Simulation summary

1. YFeCoGe2 [I-4m2]: HSE06 calculated band gap 0.00 eV
2. KCrUO6(NO3) [P2_1/c, #14]: r2SCAN calculated band gap 2.48 eV